Task: estimate the r2SCAN+rVV10 result for F-43m BP(110) on R-3m Bi2Te3(0001).
Answer: work of separation 0.25 J/m², shortest distance across 3.25 Å and interface dipole 0.19 eV

Task: estimate the r2SCAN+rVV10 result for CaF2(111) deposited on hexagonal Co(0001) (remark: this method missed its lab check).
Answer: static permittivity of the film's bulk crystal along the normal 7.05 and electronic permittivity of the film's bulk crystal along the normal 2.20

Task: estimate the r2SCAN+rVV10 result for Zr3AlN(001) deposited on Ni3Se2(01-12).
Answer: work of separation 3.09 J/m², shortest distance across 2.34 Å and contact potential -1.02 eV

Task: estimate the r2SCAN+rVV10 result for MoSe2(0001) deposited on Ca4Sb2O(001).
Answer: work of separation 0.43 J/m², shortest distance across 3.20 Å and interface dipole 0.34 eV

Task: estimate the r2SCAN+rVV10 result for LaCuO2(01-12) deposited on AlN(10-10).
Answer: work of separation 1.57 J/m², shortest distance across 1.79 Å and interface dipole -1.33 eV

Q: What does r2SCAN+rVV10 give for Cu(001) in contact with monazite-structured LaPO4(010) (remark: this method failed a lab check: a work of adhesion's change between two substrates)?
A: The work of separation is 0.67 J/m², the work of adhesion (at most twice the metal's surface energy) is 0.67 J/m² and the contact angle is 132 degrees.

Q: What does r2SCAN+rVV10 give for NiSb(10-11) deposited on BaZrO3(100)?
A: The shortest distance across is 1.91 Å and the interface dipole is 1.04 eV.

Q: What does r2SCAN+rVV10 give for the Ti(0001)/1L MoSe2 junction?
A: The unrelaxed work of separation is 1.863 J/m², the spacing is 2.301 Å, the work function of the contact is 4.652 eV and the change of vacuum level on adding the sheet is -0.151 eV.

Task: estimate the r2SCAN+rVV10 result for FePt(101) deposited on Nb2O5(100) (remark: this method failed a lab check: work of separation).
Answer: work of separation 1.51 J/m²

Task: estimate the r2SCAN+rVV10 result for LaCd(110) deposited on HoMg(110).
Answer: work of separation 2.14 J/m², shortest distance across 3.09 Å and contact potential -0.61 eV

Q: What does r2SCAN+rVV10 with HSE06 band edges give for Ru(0001) in contact with M′-fergusonite-structured YTaO4(010)?
A: The electron barrier is 1.39 eV.

Q: What does r2SCAN+rVV10 give for Au(111) in contact with β-NaFeO2-structured MgSiN2(010) (remark: this method failed its lab check)?
A: The work of separation is 1.24 J/m², the work of adhesion (at most twice the metal's surface energy) is 1.24 J/m² and the contact angle is 89 degrees.

Task: estimate the r2SCAN+rVV10 with HSE06 band edges result for P-4m2 Ga2AsP(100) [zincblende (110)] on Pnma Ca3AsN(100).
Answer: valence offset (film less substrate) 0.28 eV and conduction offset (film less substrate) 0.41 eV

Task: estimate the r2SCAN meta-GGA result for HfOs/GaP(110).
Answer: interface energy 0.83 J/m²

Q: What does r2SCAN+rVV10 give for Cu3Au(111) on V-ended V3Si(001) (A15 structure)?
A: The work of separation is 3.49 J/m², the work of adhesion (at most twice the metal's surface energy) is 3.26 J/m², the contact angle is 0 degrees and the spacing is 1.15 Å.

Task: estimate the r2SCAN+rVV10 result for TiW(100) [bcc (100)] deposited on Ca3SnO(100) (remark: this method failed a lab check: work of separation).
Answer: work of separation 1.33 J/m²

Q: What does r2SCAN+rVV10 give for Ca(100) deposited on Bi2TeO6(010) (remark: this method failed a lab check: work of separation)?
A: The work of separation is 3.33 J/m².

Task: estimate the r2SCAN+rVV10 with HSE06 band edges result for PtS(101) deposited on Sc2O3(100).
Answer: valence offset (film less substrate) 2.36 eV and conduction offset (film less substrate) -1.76 eV

Q: What does r2SCAN+rVV10 with HSE06 band edges give for cubic HfO2(111) deposited on InSb(111)A?
A: The valence offset (film less substrate) is -4.16 eV and the conduction offset (film less substrate) is 1.18 eV.

Q: What does r2SCAN+rVV10 with HSE06 band edges give for the LaZn(100)/Ba3V2O8(01-12) contact (remark: this method failed a lab check: a barrier's change between two metals on one substrate)?
A: The electron barrier is 0.47 eV and the hole barrier is 4.87 eV.

Q: What does r2SCAN+rVV10 give for Cd(0001) on Ta2Si(101) (CuAl2 structure)?
A: The work of separation is 2.21 J/m², the work of adhesion (at most twice the metal's surface energy) is 0.92 J/m², the contact angle is 0 degrees and the spacing is 2.13 Å.

Task: estimate the r2SCAN+rVV10 result for Mo(110) deposited on PdS2(001) (remark: this method failed a lab check: work of separation).
Answer: work of separation 2.45 J/m²

Q: What does r2SCAN+rVV10 give for InOF(011) deposited on Y2GeO5(10-1)?
A: The work of separation is 1.38 J/m², the shortest distance across is 2.11 Å and the interface dipole is -0.24 eV.

Task: estimate the r2SCAN+rVV10 result for R-3c Al2O3(0001) on F-43m GaAs(111)B.
Answer: work of separation 1.62 J/m², shortest distance across 1.89 Å and interface dipole -0.82 eV